{"formula": "half-Heusler PbAuY", "xc": "r2SCAN", "formation energy per atom [eV atom⁻¹]": -0.82}
{"formula": "MgY2S3", "sg": "P-3m1", "xc": "r2SCAN", "formation energy per atom [eV atom⁻¹]": -2.03}
{"formula": "Ca5As4P4", "sg": "C2/m", "xc": "r2SCAN+rVV10", "formation energy per atom [eV atom⁻¹]": -1.05}
{"formula": "Mg3Ga2S6", "sg": "R3", "xc": "r2SCAN", "formation energy per atom [eV atom⁻¹]": -1.25}
{"formula": "lead disulfide (PbS2)", "sg": "R-3m", "xc": "r2SCAN+rVV10", "formation energy per atom [eV atom⁻¹]": -0.09}
{"formula": "B2 CdLa", "xc": "r2SCAN", "formation energy per atom [eV atom⁻¹]": -0.37}
{"formula": "BiNdO2Cl2", "sg": "P4/nmm", "xc": "r2SCAN", "formation energy per atom [eV atom⁻¹]": -2.39}
{"formula": "V3Fe2CuO12", "sg": "P-1", "xc": "r2SCAN+U", "formation energy per atom [eV atom⁻¹]": -1.90}
{"formula": "olivine-type ScLiGeO4", "xc": "r2SCAN", "formation energy per atom [eV atom⁻¹]": -2.69}
{"formula": "brannerite-type magnesium metavanadate", "sg": "C2/m", "xc": "r2SCAN+U", "formation energy per atom [eV atom⁻¹]": -2.54, "measured": "formation enthalpy = -526.19 kcal/mol (298 K)"}
{"formula": "Zr6ON2", "sg": "P-31m", "xc": "r2SCAN", "formation energy per atom [eV atom⁻¹]": -1.56}
{"formula": "SnZnCu2TeSe3", "sg": "P1", "xc": "r2SCAN", "formation energy per atom [eV atom⁻¹]": -0.41}
{"formula": "GaCd2CuTe4", "sg": "I-42m", "xc": "r2SCAN+rVV10", "formation energy per atom [eV atom⁻¹]": -0.39}
{"formula": "LiYMgWO6", "sg": "P21", "xc": "r2SCAN", "formation energy per atom [eV atom⁻¹]": -2.94}
{"formula": "Mn3NiY4O12", "sg": "P-1", "xc": "r2SCAN", "formation energy per atom [eV atom⁻¹]": -2.94}
{"formula": "312 MAX phase SnTi3C2", "xc": "r2SCAN", "formation energy per atom [eV atom⁻¹]": -0.89}